First-principles data

Q: What does r2SCAN+rVV10 give for the reaction Ga(C2H5)3(g) → Ga(C2H5)2* + C2H5* (dissociative adsorption) at the two atoms of one dimer (bare As and bare As) on bare AlAs(001)-c(4×4) (β structure) (middle dimer of the dimer group, 1.28 nm² slab cell)?
A: The transition-state interatomic distance of the Ga–As bond made in the reaction is 2.50 angstrom, the transition-state interatomic distance of the C–As bond made in the reaction is 2.32 angstrom, the TS bond length of the Ga–C bond that is cleaved is 2.43 angstrom and the lower bound on the imaginary frequency of the transition state is 201 cm-1.